Computed values

the reaction SiFI3* → SiI3* + F* on Si-terminated NiSi2(111) by RPBE//rev-vdW-DF2 (remark: not checked against measurements) -> reaction energy with each species adsorbed separately -0.98 eV
gas-phase ligand exchange between Ni(CH2CHCH2)Cp and Si2H6 to form NiHCp and CH2CHCH2SiH2SiH3 by r2SCAN-D4//ωB97X-D3(BJ) (remark: not checked against measurements) -> reaction enthalpy ΔHr (298 K) 140.5 kJ mol⁻¹
(100) face of MgO with no preadsorbed species, etch step CHF3(g) → CHF2 (on 1 Mg and 1 O) + F (on 1 Mg) (CHF3 breaking its C-F bond), lateral cell size: 1.41 nm² by RPBE//r2SCAN+rVV10 (remark: not checked against measurements) -> E_ads of the reactant (negative if bound) 0.17 eV, E(product) − E(separated reactants) 0.40 eV
decomposition of adsorbed CNH2 to adsorbed NH2 and adsorbed atomic carbon on the Cu(111) surface by optB88-vdW//rev-vdW-DF2 (remark: not checked against measurements) -> reaction energy with each species adsorbed separately 1.58 eV
hydrogenated amorphous silicon carbonitride (a-SiCN:H, 39 at.% H, Si36N22C28H54 cell), reaction Si-CH3 + HCl → Si-Cl + CH4 of one molecule with one Si-CH3 bond, at a typical Si–C linkage of 1.86 Å, target Si bonded to 2 N and 2 C, leaving C to 3 H and 1 Si, with Si–C–X angles of 110°, 110° and 113° by r2SCAN+rVV10 (remark: the glass is a bond-switching model) -> ZPE correction to the energy of the reactant complex (relative to the isolated molecule and pristine glass) 0.05 eV, ZPE-corrected minus uncorrected reaction energy (relative to the free gas and the empty glass, by-product released to the gas phase) 0.08 eV
the gas-phase dissociative ionization e⁻ + SiBrI3 → SiI3 + Br⁺ + 2 e⁻ by ωB97M-V//ωB97X-D3(BJ) (remark: not checked against measurements) -> thermodynamic energy threshold E_thr at 0 K 15.28 eV
bare Si(100), with buckled dimers (p(2×2)), Si atom (in ClH2Si; bonded to 2 H and Cl, and to Si of the surface) of reacted SiH2Cl2 (split into ClH2Si (on Si) and Cl (on Si)), coverage 0.85 per nm² by HSE06 ΔSCF on r2SCAN+rVV10 geometries (remark: its lab check passed, but had no case like this; other products may be lower) -> Si 2p3/2 XPS peak position on a binding-energy scale zeroed at the adsorbate-free surface's vacuum level and calibrated with one measured line 106.06 eV, Si 2p3/2 relative binding energy (substrate line set to zero) 1.76 eV
amorphous InGaZnO4 generated with a cooling rate of 3 K/ps, Zn atom (with a share of the trapped electrons; neighbours O at 2.01, 2.07 and 2.07 Å; nearest metal Ga at 2.40 Å; 1.41 Å from the defect) at an O vacancy holding one H (charge -1; as H on metal; the missing O was bonded to 2 In and 1 Zn; nearest metals Zn at 1.4 Å, Ga at 1.5 Å, In at 2.4 Å, Zn at 2.9 Å and Zn at 3.5 Å) by r2SCAN (remark: a learned potential made the glass; metals trap two of the electrons, and in HSE06 such forms are almost never as stable as charge +1) -> ns(defect) − ns(no defect) within the same atom's sphere 0.08
AlH(CH3)2 adsorbed on Al-terminated RuAl(100) by RPBE//rev-vdW-DF2 (remark: the same calculation in rev-vdW-DF2 missed its lab check on binding energies) -> harmonic ΔG_ads at 200 °C, 10 Pa 0.16 eV, harmonic ΔG_ads at 300 °C, 10 Pa 0.45 eV, harmonic ΔG_ads at 400 °C, 10 Pa 0.74 eV
AB-type thermal ALD of Mo on Mo(321) (A = Mo(CH2CHCH2)Cp(CO)2, B = H2O), doses: 10 Pa for 2 s then 100 Pa for 10 s, with 5 s purges by a mean-field microkinetic model on optB88-vdW//rev-vdW-DF2 (worse than guessing on published processes) (remark: this model missed its lab check; every site acts as a step edge in the model; the precursor already loosens a ligand as it lands; the model has no sink for the precursor's carbon, so any that stays limits growth; saturation is unsure, as dense layers rebuild the surface; self-limited growth, with solid C favoured) -> net Mo gain per ALD cycle at a substrate temperature of 200 °C 0.20 atoms/nm²
asymmetric (1 -3 -1)/(-4 2 -1) GB with 78° misorientation in MnP-type RhSi by r2SCAN (remark: a lower structure may exist) -> area-normalised excess volume 0.25 Å, shortest Si–Si interatomic distance 2.43 Å, shortest Si-Rh contact 2.26 Å, shortest Rh–Rh interatomic distance 2.71 Å
Y-O bond breaking by aqueous H2O2 in the Y(OH)2(H2O)-OSi(OH)3 cluster model of Y silicate without splitting the etchant's O-O bond, microsolvated by 3 extra waters, 1 mol/L etchant, metal binds the entering ligand first by r2SCAN-D4/SMD//B3LYP-D4 (remark: this method missed its lab check; the metal has fewer neighbors than in many solids, so may react far more easily than its film; the metal may hold too few waters; ωB97M-V's barriers on metals are below measured ones; forms with a further bridge, which can be much lower, were left out) -> Gibbs energy of activation at 25 °C taken as the largest increase from the reactants or any preceding minimum on or off the reaction path 52.5 kJ mol⁻¹, base-10 logarithm of the per-bond Eyring rate in s⁻¹ at 25 °C and an etchant concentration of 1 mol L⁻¹ 3.6